DFT results

When LaBi2SbO6 (Cmc21) is calculated with PBEsol, for one domain at 0 K, the size of the longitudinal piezoelectric coefficient d along c is 4.3 pC/N.